Within SCAN+rVV10, tetragonal Fe-Pt-Pd-Ni compound Fe2Pt2PdNi (P4mm) is found to have a volume per atom of 13 Å^3/atom. Within LDA, monoclinic In3Ga4AlN8 (indium gallium aluminum nitride) (Pm) is found to have a volume per atom of 13 Å^3/atom. rhombohedral La-Ag-Pb-Ga compound La4Ag2PbGa (R-3m) was studied in PET-OMat-S (machine-learned potential), where its volume per atom equals 29 Å^3/atom. cubic Ti7Te (titanium telluride) (Fm-3m) was studied in PBEsol, where its volume per atom equals 17 Å^3/atom. Within PBEsol, orthorhombic Cd-Pt-Sn compound Cd2PtSn (Cmc21) (uniaxial strain ε = +0.5% along [001]) is found to have a volume per atom of 20 Å^3/atom. rhombohedral ZnAs2Te (R3m) (-0.5% (0001) biaxial strain) was studied in r²SCAN+D4, where its volume per atom equals 25 Å^3/atom. triclinic CoNiV4Se8 (cobalt nickel vanadium selenide) (P-1) (under an applied pressure of 10 GPa) was studied in PBEsol, where its volume per atom equals 15 Å^3/atom. Sn3O4 (P21/c) was studied in r²SCAN+rVV10, where its volume per atom equals 16 Å^3/atom. MgGeN2 (R-3m) was studied in PET-OMat-S+D3(BJ) (machine-learned potential), where its volume per atom equals 9 Å^3/atom. Within r²SCAN, orthorhombic Cr-Co compound CrCo (Pnma) (under an applied pressure of 10 GPa) is found to have a volume per atom of 10 Å^3/atom. Within PBEsol, monoclinic CdK2GeSe3S (Cm) is found to have a volume per atom of 26 Å^3/atom. Within N12, trigonal Co2Ga2Ge (cobalt gallium germanide) (P-3m1) (+1% (0001) biaxial strain) is found to have a volume per atom of 13 Å^3/atom. Within r²SCAN, rhombohedral MoPF6 (R-3) is found to have a volume per atom of 13 Å^3/atom. cubic Zr-Fe-Rh-Tl compound ZrFeRhTl (F-43m) was studied in SCAN, where its volume per atom equals 16 Å^3/atom. InAl4As4Sb (I-4m2) (at 8 GPa) was studied in r²SCAN, where its volume per atom equals 23 Å^3/atom. YbNi2Ge2 (I4/mmm) (+1.5% uniaxial strain along [001]) was studied in SevenNet-0 (machine-learned potential), where its volume per atom equals 16 Å^3/atom.